| formula | space group | system | functional | remark | result |
|---|---|---|---|---|---|
| Al3CuTi4 | P4/mmm | - | PBEsol | - | density of states within about 0.4 eV of the Fermi level 0.899 states/eV per atom |
| ScSeS(100) surface | P21 | 3.7 Å film | HSE06 | doubtful: the cell's symmetry or starting geometry may have kept it from a lower structure | work function 4.60 eV |